Calculated properties

Within PBEsol, the magnesium tin lead selenide MgSn2Pb2Se5 [Cm, #8] is found to have an energy of formation of -0.62 eV/atom.

Within HSE06, Ni substituting for Cu (site 1 of 4) in Cu10Sn3 [P63/m] (1 in 20) (remark: doubtful) is found to have a density of states within about 0.4 eV of the Fermi level of 0.188 states/eV per atom.

intermetallic Mg4Pd3Au (11-20) [R-3m, #166] (slab thickness = 11.2 Å) was studied in HSE06, where its work function equals 4.08 eV.

The (10-10) surface of CaC6 [R-3m] (3.7 Å film) was studied in r2SCAN, where its density of states within about 0.2 eV of the Fermi level equals 0.099 states/eV per atom.

iridium tetrafluoride (100) [Fdd2, #43] (slab thickness = 14.0 Å) was studied in HSE06, where its largest spin moment on one atom equals 1.547 μB.

Within MACE-MPA-0+D3(BJ) (machine-learned potential), a neutral H interstitial in VCoSi [R-3m] (24-atom cell, from the pure elements) is found to have a defect formation energy of -0.18 eV.

Sr2RhZn [R3m] was studied in MS-B86bl, where its density of states within about 0.4 eV of the Fermi level equals 0.597 states/eV per atom.

The (101) surface of Ba3Ca4 [I4/mmm] (9.2 Å film) was studied in BEEF-vdW, where its density of states within about 0.2 eV of the Fermi level equals 1.542 states/eV per atom.

Hg substituting for Bi in Bi4Si3O12 [I-43d] (1 in 8) was studied in r²SCAN+rVV10, where its substitution energy equals 4.58 eV.

Within PBEsol, PdCoGe [P-62m] (remark: not the ground state) is found to have a density of states within about 0.4 eV of the Fermi level of 1.083 states/eV per atom, a spin polarisation near the Fermi level of -56.88 % and a largest spin moment on one atom of 1.006 μB.

The Mg(Zn) defect in gold zinc germanide AuZnGe [F-43m, #216] (1/8 substitution) was studied in PBEsol, where its substitution energy equals -0.77 eV.

Within HSE06, K2NiF4-type dicalcium silicate (001) (slab thickness = 11.6 Å) is found to have an ionization energy of 4.86 eV.